First-principles data

At the GGA-PBEsol level, a (11-20)-oriented C1 Sc2 Se1 surface (R-3m) (7.0 Å slab) shows a calculated band gap of 0.69 eV. At the HSE06@PBE level, a (010)-oriented Ge1 O4 Si1 surface (P21/c) (4.4 Å slab) shows a calculated band gap of 4.82 eV. At the LDA level, a sheet of SnPtS2Se2 (Pm) (2 layers) shows a calculated band gap of 0.74 eV. According to BLYP, α-Ga2O3 (R-3c) has a calculated band gap of 2.83 eV. When it is measured, the band gap is 5.1 eV (α, corundum). According to vdW-DF-cx, the (11-20) surface of LiAgCl2 (R3m) (6.0 Å film) has a calculated band gap of 3.03 eV. At the HSE06+D3(BJ) level, Mg3 Se2 Te1 (Cmc21) shows a calculated band gap of 3.40 eV. At the GGA-PBEsol level, the (11-20) surface of CdHgSe2 (P3m1) (8.7 Å film) shows a calculated band gap of 1.07 eV. At the HSE06@PBE level, LiNbO2 (P63/mmc) shows a calculated band gap of 2.43 eV. According to GGA-PBE, an isolated sheet of Pt2 Se4 Te2 Ti1 has a calculated band gap of 0.33 eV. According to GGA-PBE, Cs3OI (P63/mmc) has a calculated band gap of 1.52 eV. According to GGA-PBEsol, a (001)-oriented Ge2 Si4 W3 surface (C2/m) (18.0 Å slab) has a calculated band gap of 0.00 eV. At the GGA-PBEsol level, a (010)-oriented Si4 Ti1 V1 surface (P21/m) (3.6 Å slab) shows a calculated band gap of 0.00 eV. According to HSE03, a (001)-oriented α-cristobalite germanium dioxide surface (P41212) (11.0 Å slab) has a calculated band gap of 3.44 eV. Experimentally, bulk GeO2 (rutile, P42/mnm) has a band gap of 4.68 eV. According to HSE03, ScGaN2 (R-3m) has a calculated band gap of 2.46 eV. According to HSE, As1 Cd2 P3 Sn2 (C2) has a calculated band gap of 0.82 eV. At the HSE06@PBE level, the (110) surface of zinc selenide (ZnSe) (10.0 Å slab) shows a calculated band gap of 2.77 eV. In the lab, bulk ZnSe (F-43m) shows a band gap of 2.8 eV (bulk).